DFT results

cristobalite-type BAsO4 (I-4, No. 82); DD-RSH-CAM with spin-orbit coupling; calculated bandgap energy: 9.54 eV
PbAuF5 (C2/c, No. 15); r2SCAN+rVV10; formation energy: -1.79 eV per atom
CaWON2 (P21, No. 4); r2SCAN meta-GGA; net magnetization: 0.00 Bohr magnetons per atom
Mg3Hf2N4 (R-3m, No. 166); r2SCAN meta-GGA; CIELAB a* − b*: 19
Pd5SnSi (P4/mmm); r2SCAN meta-GGA; bandwidth of hyperbolic dispersion: 0.00 eV; metric chroma (C*): 4; CIE L*: 82; a*: -1; color coordinate b*: 4; minimum principal-axis plasma energy ħω_p,min: 3.50 eV
Pt4PbGe6P6 (10-11) surface (R-3, No. 148); GGA-PBEsol; vacuum work function: 4.45 eV
ScInSe2 (R-3m, No. 166); r2SCAN+rVV10; m*e along the lightest axis: 0.69 m₀; electron effective mass in the heaviest direction: 3.59 m₀; vertical energy gap from the conduction band edge to the next band up: 0.49 eV; smallest splitting between the lowest and next conduction bands near the conduction band minimum: 0.03 eV; magnitude of the exchange splitting of the conduction band edge: 0.00 eV; lowest hole effective mass in any crystal direction: 0.11 m₀
Hf4S (P2/c, No. 13); r2SCAN meta-GGA; formation energy: -0.63 eV per atom
Sc4As3Te (R-3m, No. 166), spin-orbit: if heavy; Ziman's formula (on r2SCAN's electron-phonon coupling, with PBEsol's spin-orbit correction); (1/ρ)(dρ/dT) of the phonon-limited resistivity at 300 K in r2SCAN with any SOC correction: 0.383 % per K
Cs4BeSb2 (R-3m); HSE06 hybrid DFT; calculated bandgap energy: 1.73 eV
NiAg5Al2 (104) surface (P4/mmm, No. 123), spin-unpolarized; r2SCAN meta-GGA; vacuum work function: 4.50 eV
Lu3NbOs4 (Im-3m, No. 229); r2SCAN+rVV10; bulk modulus B: 198 GPa
NaLaRh2O6 (Pmn21), double counting: following, bands: r2scan, kelvin: 600; r2SCAN+DMFT at 600 K (remark: with mostly assumed scattering); paramagnetic DMFT electronic thermal conductivity at 600 K: 4.1 W/(m K)
NaLiB2C2 (P-6m2, No. 187); r2SCAN meta-GGA; ρ_calc: 2.46 g cm⁻³; ΔE vs. competing phases: 16 meV atom⁻¹; atomization energy per atom: 5.32 eV per atom
Co3InSnS2 (R-3m); r2SCAN's bands fitted to HSE06's (with spin-orbit coupling); Eg used (HSE06+SOC): 0.62 eV
PtGa2GeS4 (P1, No. 1); HSE06 hybrid DFT; calculated minimum direct band gap: 2.22 eV